r2SCAN ΔSCF on HSE06 geometries gives an In atom (bonded to 4 O at 2.06 to 2.17 Å; 2.6 Å from the defect's centre; 3.0 Å into the amorphous In2O3 from the interface) at an O vacancy with 2 N in place of 2 O beside it (charge +2; 0.6 Å into the amorphous In2O3 from the interface) in a stack of HfO2 on In2O3 (both amorphous) (remark: atoms' shifts narrowly missed their lab check; one small model of the interface; includes a wider rearrangement of the stack) a core-level In 3d binding-energy shift (relative to the mean line inside the amorphous In2O3 without the defect) of 0.62 eV.

r2SCAN ΔSCF predicts that an In atom (neighbours O at 2.04, 2.05, 2.09, 2.10 and 2.45 Å; nearest metal Ga at 2.92 Å; 2.27 Å from the defect) at an O vacancy (charge +2; the missing O was bonded to 2 In and 1 Ga; nearest metals Ga at 1.7 Å, In at 2.1 Å, In at 2.3 Å, In at 3.2 Å and Ga at 3.3 Å) in amorphous In-Ga-Zn oxide (In:Ga:Zn = 3:1:1) (remark: not checked against measurements; a learned potential made the glass; without the cell's charged background, about 0.2 eV higher per unit of positive charge) has a core-level In 3d binding-energy shift (relative to its element's mean in the defect-free film) of 0.36 eV.

PBEsol ΔSCF on r2SCAN geometries predicts that an indium-on-phosphorus antisite (In_{P}) in InP (charge -2, atom: In with 4 In at 2.61 to 2.62 Å, part of the defect) (remark: such values missed their lab check, which had only other elements; one k-point can split like atoms by about 0.3 eV) has a core-level In 3d binding-energy shift (relative to the perfect crystal) of -1.86 eV.

LAK ΔSCF on r2SCAN geometries predicts that an In atom (neighbours O at 2.10, 2.10, 2.21, 2.27 and 2.50 Å; H at 1.84 Å; nearest metal Ga at 3.10 Å; 1.84 Å from the defect) at interstitial H (charge -1; as H on metal; nearest metals In at 1.8 Å, In at 2.3 Å, Ga at 2.4 Å, Ga at 2.6 Å and Ga at 2.9 Å) in a-InGaO (In:Ga = 3:1) (remark: not checked against measurements; a learned potential made the glass; it may ionize in a larger cell; usually not the lowest form at this charge; without the cell's charged background, about 0.2 eV higher per unit of positive charge) has a core-level In 3d binding-energy shift (relative to its element's mean in the defect-free film) of -0.61 eV.